Simulation summary

Hf4BN3 [Pm-3m], neutral B vacancy, 32-atom cell | PBEsol | N(E) within ~0.4 eV of EF 0.280 states/eV per atom
Ba3Pt4Sn4 [I-42m], La_{Ba} defect, 1 in 9 | r2SCAN | N(E) within ~0.4 eV of EF 0.584 states/eV per atom
Pb2OF2 [P42/nmc], (100) surface, 16.3 Å film | r2SCAN | theoretical band gap Eg 3.6 eV
InAl7As8 [Pmm2], neutral As vacancy (site 5 of 6), 32-atom cell | B3PW91 (remark: doubtful) | theoretical width of the largest electronic gap close to EF 0.587 eV | net spin magnetisation per cell 1 μ_B
La3Ag4Sn2Ge2 [C2/m], (110) surface, 12.9 Å film | MACE-MPA-0 (machine-learned potential) | surface energy 0.9 J/m²
SrTe3 [P-42_1m] | r²SCAN+rVV10 | formation energy per atom -0.9 eV per atom
Sr3Zn2Sn4, (110) film, about 9 Å thick (on the ordered crystal's own axes), with Ge for the outermost Sn | PBEsol | average nearest-neighbor distance 2.827 angstrom | thickness excluding van der Waals radii 7.287 angstrom | nearest-neighbour separation between a substitutional atom and the host film 2.489 angstrom
Yb3Si5 [P31m] | r2SCAN (remark: doubtful) | N(E) within ~0.4 eV of EF 4.165 states/eV per atom
TiSn2S6 [P-31m] | HSE06+D3 | volume 22 A^3/atom
Ta2PdAl3 [P6_3/mmc], (10-10) facet, 8.9 Å film | HISS | theoretical band gap Eg 0.0 eV
Sc2PdAg [P4/mmm], (110) surface, 7.0 Å film | PET-MAD-S 1.6 (machine-learned potential) | surface energy 1.3 J/m²
In2AlN2As [Imm2], (100) facet, 3.7 Å film | r2SCAN | IP 5.6 eV